First-principles data

Ca$_{2}$AgSn [P4/mmm]
functional: PET-OMAD-S (machine-learned potential)
enthalpy of formation: -0.49 eV atom⁻¹